Calculated properties

HSE06@PBE predicts that a (110) surface slab of InAs (indium arsenide) (about 9 Å thick, with antimony in place of the outermost arsenic) has a computed band gap Eg of 1.18 eV.

DFT (r2SCAN) predicts that a 2D sheet of 3R-molybdenum disulfide (No. 160) (thickness 1 layer) has a computed band gap Eg of 1.90 eV.